First-principles data

| Crystal | System | Method | Mean bond length ⟨r⟩ of the stretching bonds [angstrom] |
|---|---|---|---|
| α-cristobalite SiO<sub>2</sub>(101) with a single-silanol density of 4.9 nm⁻² | band of the O-H stretch of weakly hydrogen-bonded OH bonded to Si (2 modes per cell) at the reacting site before the step Mo(CO)6 → Mo(CO)5* + CO, cell area 1.6 nm² | rev-vdW-DF2 | 0.981 |